DFT results

Experimentally, Al2CO (hexagonal, P63mc) has a refractive index of 2.16 (at 589 nm, along c). When Al2CO (I-42d) is calculated with HSE06+BSE, the n<sub>BSE</sub>(589 nm) is 2.435.
When Bi3 Fe1 O1 (Pm-3m) is calculated with TPSS (remark: not the ground state; doubtful), the total magnetic moment per atom is 0.5 μ_B/atom.
When double perovskite WCdBa<sub>2</sub>O<sub>6</sub> is calculated with r²SCAN, the wavenumber of the lowest-lying optical phonon at the Brillouin zone centre (negative if imaginary) is -73.28 cm⁻¹, the average ε<sub>∞</sub> is 4.435, the long-wavelength refractive index n<sub>∞</sub> averaged over polarisation directions is 2.106 and the Δn (n<sub>e</sub> − n<sub>o</sub>) is 0.000.
We ran GGA-PBEsol on Au1 Ir1 S2 (R-3m) and found that its electron effective mass is 0.37 m_e.